First-principles data

Compound & Theory & Remark & Hirshfeld charge on the Ru in the product [e] \\
\hline
bimolecular gas-phase addition step HBr + RuOF4 → Ru(OH)BrF4 & ωB97X-D3(BJ) & spin-contaminated & 0.87 \\